At the DFT (r2SCAN) level, ordered Sr0.75Ca0.25ClBr in No. 8 shows a mean bond length at the Sr site for 7-fold coordination of 3.051 Å and a mean bond length at the Ca site for 7-fold coordination of 2.953 Å. According to hybrid DFT (HSE06), SrAuSi2P3 in No. 11 has a mean bond length at the Sr site for 7-fold coordination of 3.254 Å. According to DFT (r2SCAN), ordered Sr0.25Ca0.75ClBr in No. 8 has a mean bond length at the Sr site for 7-fold coordination of 3.027 Å and a mean bond length at the Ca site for 7-fold coordination of 2.933 Å.